Calculated properties

formula, space group, functional, remark, energy of mixing from BeHF and MgHF in the I212121 structure [meV/atom]
MgBeH2F2, No. 5, r2SCAN, doubtful: the cell and its end members may not have kept one structure, -8.366